Within transition-state theory on optB88-vdW//r2SCAN+rVV10, the reaction HfCl4 → HfCl3* + Cl* at a full inhibitor layer of benzoic acid (bound by PhCOOH → C7H5O2* + ½ H2; 2.0 per nm²), less one molecule per cell, on bare W(110) (1.48 nm² cell, gas at 10 Pa) (remark: not checked against measurements; the product can fall back, so it assumes a further step that takes 1 s; with estimated vibrations) is found to have a log10 of net reaction events per site per second at 150 °C, disregarding competing reactions of -4.9, a log10 of net reaction events per site per second at 250 °C, disregarding competing reactions of -3.9 and a log10 of net reaction events per site per second at 350 °C, disregarding competing reactions of -3.2. Within transition-state theory on rev-vdW-DF2//r2SCAN+rVV10, the reaction Ru(acac)3 → C15H20O6Ru* + H* (by C-H scission; Ru(acac)3 = tris(acetylacetonato)ruthenium) at a full inhibitor layer of aniline (bound by aniline → C6H6N* + ½ H2; 1.9 per nm²) on bare Ru(0001) (1.57 nm² cell, gas at 10 Pa) (remark: not checked against measurements; assumes that the H is carried off; from a constrained structure, not a true saddle; the top may be a constrained point on the way into the layer; with estimated vibrations) is found to have a log10 of net reaction events per site per second at 150 °C, disregarding competing reactions of 0.4, a log10 of net reaction events per site per second at 250 °C, disregarding competing reactions of -0.4 and a log10 of net reaction events per site per second at 350 °C, disregarding competing reactions of -0.9. Within transition-state theory on HSE06-D3(BJ)//r2SCAN+rVV10, the reaction HfCl4 → HfCl3* + Cl* at a full inhibitor layer of aniline (bound by aniline → C6H6N* + H*; 2.7 per nm²), less one molecule per cell, on bare amorphous Al<sub>2</sub>O<sub>3</sub> substrate (1.11 nm² slab cell, gas phase at 10 Pa) (remark: not checked against measurements; one patch of a glass that a learned potential made; the product can fall back, so it assumes a further step that takes 1 s; with estimated vibrations) is found to have a log10 of net reaction events per site per second at 150 °C, disregarding competing reactions of -0.1, a log10 of net reaction events per site per second at 250 °C, disregarding competing reactions of 0.1 and a log10 of net reaction events per site per second at 350 °C, disregarding competing reactions of 0.1. Within transition-state theory on r2SCAN+rVV10, the reaction O-H* + Ru(tmm)(CO)3 → O-Ru(CO)3(tmm·H)* (Ru(tmm)(CO)3 = tricarbonyl(trimethylenemethane)ruthenium) at a full inhibitor layer of ethanol (bound by EtOH + OH* → C2H5O* + H2O; 3.4 per nm²), less one molecule per cell, on a-MoO<sub>3</sub> with 4.1 OH/nm² (Mo native oxide model) (1.46 nm² slab cell, gas phase at 10 Pa) (remark: not checked against measurements; a higher saddle may lie on the way; a structure isn't fully relaxed; from a constrained structure, not a true saddle; one patch of a glass that a learned potential made; the product can fall back, so it assumes a further step that takes 1 s; with estimated vibrations) is found to have a log10 of net reaction events per site per second at 150 °C, disregarding competing reactions of -0.7, a log10 of net reaction events per site per second at 250 °C, disregarding competing reactions of -2.8 and a log10 of net reaction events per site per second at 350 °C, disregarding competing reactions of -4.5.